Within rev-vdW-DF2//r2SCAN+rVV10, MoCl5 adsorbed on a full inhibitor layer of benzaldehyde (bound by benzaldehyde → C7H5O* + ½ H2; 2.0 per nm²), less one molecule per cell, on W(110) (clean surface) (1.48 nm² of surface per supercell) (remark: not checked against measurements) is found to have an adsorption energy for molecular (undissociated) adsorption, negative if favourable of -6.18 eV. Within optB88-vdW//r2SCAN+rVV10, diethyl disulfide adsorbed on Cu(111) (clean surface) (0.88 nm² of surface per supercell) (remark: not checked against measurements; crowded by its periodic images) is found to have an adsorption energy for molecular (undissociated) adsorption, negative if favourable of -1.20 eV.